First-principles data

Q: What does r²SCAN+rVV10 give for one Ti atom on a perfect, vacancy-free 1H-MoS2 ML sheet (freestanding) (remark: this method missed its lab check; a lower state that displaces an atom of the sheet isn't counted)?
A: The adsorption energy at the most stable site, relative to the isolated atom (positive = bound) is 2.44 eV and the ΔE at the most stable site vs. bulk Ti is 2.43 eV.

Task: estimate the LAK on r²SCAN geometries result for an O atom (bonded to 1 In and 3 Zn; 3.38 Å from the defect) at an O vacancy (charge +2; the missing O was bonded to 1 In, 1 Ga and 1 Zn; nearest metals Ga at 2.1 Å, In at 2.5 Å, Zn at 2.5 Å, In at 3.3 Å and Ga at 3.4 Å) in a-InGaZnO4 at a low density of 4.75 g/cm³ (remark: such values missed their lab check; a learned potential made the glass).
Answer: C_Q (e²qQ/h) of ¹⁷O -1.35 MHz

Q: What does HISS give for H_i defect in amorphous In-Ga-Zn oxide, cation ratio In:Ga:Zn = 5:1:3 (168-atom sample no. 2) (remark: a learned potential made the glass; not checked against measurements)?
A: The +1/-1 charge-state transition level measured downward from the CBM (each charge at its preferred site, non-hydride configurations excluded at -1) is -0.60 eV and the E_CBM − ε(+1/-1), each charge state in its own ground-state site is -0.40 eV.

Q: What does r²SCAN on r²SCAN+rVV10 geometries give for an O atom (in OH; bonded to H, and to Si of the surface; donating an H bond to O) of reacted EtCOOH (split into C3H5O (on Ni and Si) and OH (on Si)) on bare NiSi(010), in the setting Pnma, whose b is the shortest axis (coverage 0.89 per nm²) (remark: the thin slab distorts; the surface is metastable, as it has a lower form; other products may be lower)?
A: The ground-state q_Bader(O) is -1.48 e, the Bader atomic charge q(O) in the core-hole final state, hole charge counted is -0.92 e and the number of electrons gained by the adsorbate on core-hole formation from Bader analysis, which overestimates the charge transfer is 0.39.

Q: What does rev-vdW-DF2 give for an antiparallel bilayer of GaS on H-MoTe2 sliding from AbA BaaB to AbA CbbC stacking (sites lettered from the bottom, anions in capitals, strained to a common lattice) (remark: not checked against measurements)?
A: The a is 3.561 Å, the Δ(V_vac,top − V_vac,bottom) is 4.5 mV and the switchable vertical polarization in 2D (half the absolute difference in areal dipole density between the two states) is 0.020 pC/m.

Task: estimate the transition-state theory on optB88-vdW//r²SCAN+rVV10 result for the reaction SiH2I2 → SiH2I* + I* (opening one of the surface's Si-Si bonds) on H-terminated Si(100)-(2×1), one H per surface dimer atom (1.18 nm² cell, gas at 10 Pa) (remark: r2SCAN+rVV10 missed its lab check on sticking probabilities; with estimated vibrations).
Answer: log10 of the net rate per site in s⁻¹ at 150 °C, for this reaction in the absence of competing ones -15.8, log10 of the net rate per site in s⁻¹ at 250 °C, for this reaction in the absence of competing ones -12.8, log10 of the net rate per site in s⁻¹ at 350 °C, for this reaction in the absence of competing ones -10.8 and log10 of the net rate per site in s⁻¹ at 450 °C, for this reaction in the absence of competing ones -10.0

Task: estimate the scalar-relativistic r²SCAN result for a two-atom system of uncharged Zn and Xe in free space (lowest electronic state found, the interaction energy over the bare nuclei's repulsion) (remark: not checked against measurements).
Answer: screening function of the repulsive pair potential at 2.2 Å 0.000247, screening function of the repulsive pair potential at 2.4 Å 0.000155, screening function of the repulsive pair potential at 2.6 Å 9.71e-05, screening function of the repulsive pair potential at 2.8 Å 6.03e-05, screening function of the repulsive pair potential at 3 Å 3.66e-05 and screening function of the repulsive pair potential at 3.25 Å 1.86e-05

Task: estimate the r²SCAN molecular dynamics result for one impact of a neutral 4 eV Xe atom on bare Pt(111) (incident at 45° from the normal, on a line that passes 1.53 Å from Pt at the top and 1.54 Å from Pt at the top, slab at 0 K) (remark: not checked against measurements; one trajectory, not a mean).
Answer: no. of slab bonds still broken at the end 0.00

Task: estimate the scalar-relativistic r²SCAN result for a two-atom system of uncharged S and Sr in free space (lowest electronic state found, the interaction energy over the bare nuclei's repulsion) (remark: not checked against measurements).
Answer: screening function of the repulsive pair potential at 1.1 Å 0.0102, screening function of the repulsive pair potential at 1.2 Å 0.00730, screening function of the repulsive pair potential at 1.3 Å 0.00525, screening function of the repulsive pair potential at 1.4 Å 0.00377, screening function of the repulsive pair potential at 1.5 Å 0.00264 and screening function of the repulsive pair potential at 1.6 Å 0.00178

Task: estimate the scalar-relativistic MP2 result for a two-atom system of uncharged He and Ca in free space (lowest electronic state found, spin-unrestricted) (remark: unlike r2SCAN's).
Answer: number of unpaired electrons (n_α − n_β) at r = 0.15 Å 0.00, number of unpaired electrons (n_α − n_β) at r = 0.45 Å 0.00 and number of unpaired electrons (n_α − n_β) at r = 0.5 Å 0.00

Task: estimate the transition-state theory on PBEsol with r²SCAN+rVV10's prefactor result for a single Co adatom on 1 ML pseudomorphic Pt/Ru(0001) (remark: not checked against measurements; the added element's arrangement is assumed).
Answer: surface-diffusion hop rate per path, lowest-barrier direction, 25 °C 3.6e+10 s⁻¹ and surface-diffusion hop rate per path, lowest-barrier direction, 100 °C 8.3e+10 s⁻¹

Task: estimate the optB88-vdW//rev-vdW-DF2 result for the Br-transfer step from adsorbed SiBr3CH3 to the Mo(110) surface, SiBr3CH3* → SiBr2CH3* + Br* (remark: not checked against measurements).
Answer: ΔE_r (each adsorbed species calculated separately) -1.38 eV

Q: What does PBEsol give for polar orthorhombic (Pca21) ZrO2 with Ce on 18.8% of the cation sites (stress-free, one quasi-random Zr26Ce6O64 cell) (remark: not checked against measurements)?
A: The calculated VBM–CBM gap (counting any defect levels) is 1.98 eV.

Task: estimate the ωB97M-V/SMD//B3LYP-D4 result for the aqueous cleavage of the Si-O bond of Si((CH2)3NH2)(OH)2-OSiH3 (a cluster model of a low-k film or a silane's monolayer) by F⁻ (3 further explicit waters, etchant at 1 mol/L, associative path) (remark: this method missed its lab check).
Answer: Δ‡G at 25 °C (greatest increase from the reactants or any preceding local minimum) 70.4 kJ/mol, log10 k (Eyring, per bond, k in s⁻¹, 25 °C, 1 M etchant) 0.5 and log_10 of the per-bond second-order Eyring rate constant (M⁻¹ s⁻¹) at 25 °C in the dilute limit 0.5

Q: What does PBEsol + Boltzmann transport with a constant relaxation time give for CdLi2Ge in Fm-3m, cubic (r2SCAN structure) (remark: the same calculation in r2SCAN missed its lab check on Hall coefficients for a constant mean free path; the lattice has imaginary phonons at 295 K in one or more functionals; the mean Hall coefficient's sign depends on the scattering that is assumed)?
A: The ordinary low-field Hall coefficient R_H at 295 K (negative for electrons) is -0.838 ×10⁻¹⁰ m³/C.

Q: What does r²SCAN with HSE06 band edges give for a Mo_Nb center in zeta-Nb2O5?
A: The zero-phonon line for hole capture in charge state 0 is 3.14 eV, the reorganization energy for hole capture by the q = 0 defect is 0.77 eV, the ⟨ħω⟩ (h⁺ capture, initial q = 0) is 82 meV, the lower-bound estimate of the Huang–Rhys parameter S for hole trapping in charge state 0 is 9.3, the classical barrier height E_b for nonradiative h⁺ capture at q = 0 is 1.83 eV and the luminescence band width at 300 K for capture of a hole by the defect with charge 0 is 0.62 eV.

Task: estimate the transition-state theory on optB88-vdW//r²SCAN+rVV10 result for bis(ethylcyclopentadienyl)ruthenium adsorbed on a full inhibitor layer of trimethoxy(propyl)silane (bound by Si(nPr)(OMe)3 + H* → SiC5H13O2* + CH4O; 2.3 per nm²) on hydroxylated m-ZrO2(-111), bridging OH coverage 4.5 nm⁻² (1.33 nm² cell, gas at 10 Pa) (remark: not checked against measurements; with estimated vibrations).
Answer: log10(θ) at adsorption-desorption equilibrium for the intact molecule, 250 °C, reactions ignored -7.3

Q: What does transition-state theory on optB88-vdW//r²SCAN+rVV10 give for the reaction O-H* + Hf(MeCp)2Me(OMe) → O-Hf(MeCp)2Me* + MeOH (Hf(MeCp)2Me(OMe) = methoxo(methyl)bis(methylcyclopentadienyl)hafnium) at a full inhibitor layer of trimethoxy(propyl)silane (bound by Si(nPr)(OMe)3 + H* → SiC5H13O2* + CH4O; 2.8 per nm²) on non-crystalline SiO2 with 4.1 surface OH groups per square nanometer (1.45 nm² cell, gas at 10 Pa) (remark: not checked against measurements; from a constrained structure, not a true saddle; one patch of a glass that a learned potential made; the slab has a lower form; with estimated vibrations)?
A: The log10 of the first-order rate constant for reaction of the adsorbed species, in s⁻¹, at 250 °C is -32.6.

Q: What does r²SCAN+rVV10 give for Dy-substituted polar orthorhombic Hf0.5Zr0.5O2 with Dy on 6.25% of cation sites and 1.56% of the O sites vacant to compensate it (stress-free, one quasi-random Hf15Zr15Dy2O63 cell, uniform polarization reversal with oxygen crossing the cation planes, through Pbcm) (remark: 4f levels left out)?
A: The transition-state cell volume normalised by the number of cation sites is 33.15 Å3 and the calculated VBM–CBM gap (at the transition state) is 3.83 eV.

Q: What does r²SCAN with HSE06 band edges give for a F_i center in HfSiO4 in I4_1/amd, tetragonal (with the pure elements as reservoirs) (remark: a lower state may be missing; not checked against measurements)?
A: The formation energy ΔE_f with the Fermi level at the center of the bandgap is -0.26 eV and the ground-state defect charge for E_F − E_V = E_g/2 is -1 e.

Task: estimate the PBE0-D3(BJ)/SMD//B3LYP-D4 result for the aqueous cleavage of the Si-C bond of SiF3-CH3 (a cluster model of a low-k organosilicate) by OH⁻ (3 further explicit waters, etchant at 1 mol/L, associative path) (remark: this method missed its lab check).
Answer: relative Gibbs energy of the pre-reactive complex (25 °C, separated reactants as zero) 32.9 kJ/mol, ΔG at 25 °C from the separated reactants to the first transition state (Si–O bond formation with hydrogen transfer) 40.7 kJ/mol, free energy of the adduct intermediate relative to the isolated reactants at 25 °C -36.7 kJ/mol, Gibbs energy of the second transition state relative to the separated reactants (Si-O forms, Si-C breaks and H transfer, 25 °C) 98.5 kJ/mol and Gibbs free energy of the product complex relative to the separated reactants at 25 °C -133.4 kJ/mol

Q: What does r²SCAN with HSE06 band edges give for Ge on Y's site in YAl3N4 in Cm (an ordered alloy, with the pure elements as reservoirs) (remark: not checked against measurements)?
A: The formation energy ΔE_f with the Fermi level at the center of the bandgap is 0.80 eV and the ground-state defect charge for E_F − E_V = E_g/2 is 1 e.

Task: estimate the ωB97M-V//ωB97X-D3(BJ) result for gaseous SnMe(OMe) (name: methoxo(methyl)tin) (remark: not checked against measurements).
Answer: VIE 8.39 eV, adiabatic IP 8.09 eV, EA_vert 0.50 eV, adiabatic electron affinity EA_ad 0.66 eV and VDE of the anion 0.85 eV

Task: estimate the RPBE on rescaled r²SCAN geometries result for a freestanding 1.11-nm-thick (100)-oriented thin film of IrSi in Pnma, orthorhombic (12 atomic layers, both faces Si-terminated and cut 1.00 Å above the next Ir layer).
Answer: electronic density of states at the Fermi energy, N(E_F) 0.546 states/(eV atom)

Task: estimate the DD-RSH-CAM result for a H_i center in 2H-MoSe2 (remark: not checked against measurements).
Answer: luminescence band width at 300 K for capture of a hole by the defect with charge 0 0.35 eV

Task: estimate the B2GP-PLYP-D3(BJ)//ωB97X-D3(BJ) result for the gas-phase dissociative electron attachment e⁻ + PtO(OH) → PtO + OH⁻ (remark: not checked against measurements; spin-contaminated).
Answer: minimum energy thermochemically required for the reaction at 0 K 1.43 eV

Q: What does ωB97M-V//ωB97X-D3(BJ) give for gaseous CH3CHSSCH2CH3 (remark: not checked against measurements)?
A: The adiabatic electron affinity EA_ad is 1.48 eV.

Task: estimate the PBEsol on r²SCAN geometries result for the intrinsic stacking fault on (111) in InSb in F-43m.
Answer: fault energy per unit area 34.6 mJ/m²

Q: What does LC-ωPBE-D3(BJ)/SMD//B3LYP-D4 give for H3O⁺-assisted HF attack on SiH2(OSiH3)–OSiH3 (molecular model of hydrogen silsesquioxane) in water with cleavage of the Si–O bond (3 further explicit waters, etchant at 1 mol/L, its parts already together, associative path) (remark: this method missed its lab check; in ωB97M-V/SMD it lies below a neighboring minimum, so is no barrier from that side)?
A: The ΔG(TS2, 2 H transfers) vs. separated reactants at 25 °C is 58.6 kJ/mol.

Task: estimate the HSE06 result for a Ti_C center in beta-SiC (remark: a lower state may be missing; this method missed its lab check).
Answer: q_min (lowest stable charge state) 0.00 e

Task: estimate the rev-vdW-DF2 result for a 6-atom Ni cluster on a free monolayer of MoS2, with one top S in 16 missing (lowest form found, unreacted with the surface) (remark: the same calculation in r2SCAN+rVV10 missed its lab check; each separated part has a vacancy of its own; rests on an intact structure that is metastable against reacting with the surface).
Answer: energy to remove one atom from the cluster as an isolated adatom -0.48 eV

Task: estimate the scalar-relativistic r²SCAN result for a two-atom system of uncharged Na and Cl in free space (lowest electronic state found, the interaction energy over the bare nuclei's repulsion) (remark: not checked against measurements).
Answer: screening function of the repulsive pair potential at 1.5 Å 0.00300, screening function of the repulsive pair potential at 1.6 Å 0.00129, screening function of the repulsive pair potential at 1.8 Å -0.00113 and screening function of the repulsive pair potential at 2 Å -0.00254